| formula | symmetry | case | theory | ΔEf [eV per atom] |
|---|---|---|---|---|
| Y15VO16(O2)8 | Cm | - | DFT (r2SCAN) | -3.14 |
| Rh3Bi2S2 | C2/m | - | r2SCAN+rVV10 | -0.43 |
| Ag₂AlBO₄ | No. 82 | - | DFT (r2SCAN) | -1.86 |
| ZrNb₃C₄ | No. 166 | - | DFT (r2SCAN) | -0.74 |
| CuHg2BS4 | Pmn21 | - | DFT (r2SCAN) | -0.29 |
| Sc4ZnAl3 | R-3m | - | DFT (r2SCAN) | -0.46 |
| Sc₃SbSe₂ | No. 71 | - | DFT (r2SCAN) | -1.56 |
| Gd₃AlO | No. 127 | - | DFT (r2SCAN) | -1.43 |
| Y₃C | No. 71 | - | r2SCAN+rVV10 | -0.27 |
| NdPtSn | No. 62 | - | DFT (r2SCAN) | -1.14 |
| Ag₂Ga₂TeSe₃ | No. 5 | - | r2SCAN+rVV10 | -0.45 |
| OsBe₄Cd₃Sn₈P₁₆ | No. 82 | - | DFT (r2SCAN) | -0.16 |
| cubic perovskite strontium cobaltate | - | - | DFT (r2SCAN) | -1.94 |
| BaAg₂Ge₂ | No. 139 | - | DFT (LDA) | -0.40 |
| Pd₂Al | No. 65 | - | DFT (r2SCAN) | -0.73 |
| VZn₈Si₇Sb₁₆ | No. 82 | no spin | HSEsol | 0.04 |
| Ba7MgW8N24 | P1 | - | hybrid DFT (HSE06) | -0.54 |
| Hf₂Mn₁₂P₇ | No. 174 | - | DFT (r2SCAN) | -0.70 |
| Y₁₁WF₃₆ | No. 1 | - | DFT (r2SCAN) | -4.24 |
| HfTi₃Si₂ | No. 42 | - | DFT (r2SCAN) | -0.71 |
| CuHg2BSe4 | I-42m | - | r2SCAN+rVV10 | -0.16 |
| CdIn₂Se₂S₂ | No. 216 | - | DFT (r2SCAN) | -0.75 |
| Cu₂ZnGeTe₂S₂ | No. 1 | no spin | r2SCAN+rVV10 | -0.35 |
| Ag3NbSe4 | P-43m | - | DFT (r2SCAN) | -0.50 |